DFT results

Crystal, Symmetry, System, Theory, Remark, Result
GaAs, F-43m, "Ti on Ga's site at the Ga core of the 90° Shockley partial, Burgers vector 1/6⟨112⟩, line along ⟨110⟩, glide plane (111), core structure: glide set, with the double-period reconstruction, one defect per 16.0 Å of line", r²SCAN, -, "distance from Ti to its nearest atom (in the bulk, charge 0) 2.51 Å; Löwdin charge of Ti (in the bulk, charge 0) 0.92 e; Hirshfeld moment of Ti (in the bulk, charge 0) 0.88 μB; relaxation volume (in the bulk, charge 0) 5.9 Å³"
added Ti atom in a-AlN, -, "net charge +4, mean of per-cell minimum-energy sites", r²SCAN, this method missed its lab check; a learned potential made the glass, distance from Ti to its nearest atom 1.83 Å
added Ti atom in a-Al₃O₃N, -, "net charge +2, mean of per-cell minimum-energy sites", r²SCAN, this method missed its lab check; a learned potential made the glass, distance from Ti to its nearest atom 1.90 Å